## α-cristobalite SiO2(101) surface with 4.9 single silanol groups per nm², C atom (in C12H21O5Ti; bonded to 3 H and C; C-C 1.51 Å; one of 4 alike) of the adsorbed product of the step O-Ti(C5Me5)(OMe)2* + O3 → O-Ti(OMe)2(C5Me5O3)* (earlier: Ti(C5Me5)(OMe)3 binds at O-H and loses OMe as MeOH), 0.61 nm⁻² coverage
r²SCAN ΔSCF on r²SCAN+rVV10 geometries results
remark: its lab check passed, but had no case like this; the product may have lower forms
core-level C 1s binding energy (from the vacuum level of the adsorbate-free surface, calibrated to one measured line): 290.24 eV

## clean Ru(0001) surface, C atom (bonded to 3 H and C) of intact adsorbed HNEtMe, 0.99 nm⁻² coverage
RPBE ΔSCF on r²SCAN+rVV10 geometries results
remark: its lab check passed, but had no case like this
core-level C 1s binding energy (from the Fermi level, calibrated to one measured line): 284.68 eV

## hydroxylated wurtzite ZnO(0001) (5.6 bridging OH/nm²), C atom (in C5H15N2Sn; bonded to 3 H and Sn) of the adsorbed product of the step O-H* + SnMe(NMe2)3 → O-SnMe(NMe2)2* + HNMe2, 0.92 nm⁻² coverage
r²SCAN ΔSCF on r²SCAN+rVV10 geometries results
remark: its lab check passed, but had no case like this; the slab has an unscreened polarization field; the slab's own field lowers the top's lines by roughly 0.2 eV against the substrate's; the product may have lower forms
core-level C 1s binding energy (from the vacuum level of the adsorbate-free surface, calibrated to one measured line): 286.90 eV

## hydroxylated m-HfO2(-111) slab with 2.3 singly coordinated and 2.3 bridge-bonded OH groups per nm² of surface, C atom (bonded to 3 H and C; one of 6 alike) of intact adsorbed Mo(NtBu)2(NMe2)2, 0.57 nm⁻² coverage
PBEsol ΔSCF on r²SCAN+rVV10 geometries results
remark: its lab check passed, but had no case like this
core-level C 1s binding energy (from the vacuum level of the adsorbate-free surface, calibrated to one measured line): 289.80 eV

## hydroxylated monoclinic ZrO2(-111) surface (4.5 bridging OH/nm²), C atom (in C7H12NZr; bonded to H, 2 C and Zr; one of 5 alike) of the adsorbed product of the step O-Zr(C5H5)(NMe2)2* → O-ZrH(C5H5)(NMe2)* + MeN=CH2 (earlier: ZrCp(NMe2)3 binds at O-H and loses NMe2 as HNMe2), 0.75 nm⁻² coverage
PBEsol ΔSCF on r²SCAN+rVV10 geometries results
remark: its lab check passed, but had no case like this; the product may have lower forms
core-level C 1s binding energy (from the vacuum level of the adsorbate-free surface, calibrated to one measured line): 289.33 eV

## (0001)-oriented β-Si3N4 with surface concentrations of 6.0 × 10¹⁴ NH2/cm² and 6.0 × 10¹⁴ NH/cm², C atom (in a molecule with no bond to the surface; bonded to 3 H and C; one of 2 alike) of intact adsorbed Ru(EtCp)2, 0.67 nm⁻² coverage
HSE06 ΔSCF on r²SCAN+rVV10 geometries results
remark: its lab check passed, but had no case like this
core-level C 1s binding energy (from the vacuum level of the adsorbate-free surface, calibrated to one measured line): 289.13 eV

## p(2×2)-O/Ir(111) (0.25 ML, fcc hollow), C atom (bonded to 3 H and C; one of 2 alike) of intact adsorbed HNEt2, 0.98 nm⁻² coverage
PBEsol ΔSCF on r²SCAN+rVV10 geometries results
remark: its lab check passed, but had no case like this
core-level C 1s binding energy (from the Fermi level, calibrated to one measured line): 284.36 eV

## bare anatase TiO2(101), C atom (bonded to N and 2 C; C-N 1.35 Å, C-C 1.40 to 1.41 Å) of intact adsorbed benzotriazole, coverage 0.86 per nm²
r²SCAN ΔSCF on r²SCAN+rVV10 geometries results
remark: its lab check passed, but had no case like this
core-level C 1s binding energy (from the vacuum level of the adsorbate-free surface, calibrated to one measured line): 291.49 eV

## clean Cu(111) surface, C atom (bonded to 3 H and N; one of 6 alike) of intact adsorbed SiMe(NMe2)3, 1.14 nm⁻² coverage
r²SCAN ΔSCF on r²SCAN+rVV10 geometries results
remark: its lab check passed, but had no case like this; the hole is probably overscreened in this small cell
core-level C 1s binding energy (from the Fermi level, calibrated to one measured line): 285.89 eV

## clean W(110) surface, C atom (bonded to 2 H and 2 C; C-C 1.52 Å) of intact adsorbed BuSH, 0.88 nm⁻² coverage
r²SCAN ΔSCF on r²SCAN+rVV10 geometries results
remark: its lab check passed, but had no case like this; at best metastable, as a reacted form is lower; the hole is probably overscreened in this small cell; a charge-transfer final state, so the main line may lie higher
core-level C 1s binding energy (from the Fermi level, calibrated to one measured line): 285.05 eV

## clean AlN(10-10), C atom (bonded to 3 H and C; one of 3 alike) of intact adsorbed GaEt3, 1.08 nm⁻² coverage
PBEsol ΔSCF on r²SCAN+rVV10 geometries results
remark: its lab check passed, but had no case like this; at best metastable, as a reacted form is lower
core-level C 1s binding energy (from the vacuum level of the adsorbate-free surface, calibrated to one measured line): 290.10 eV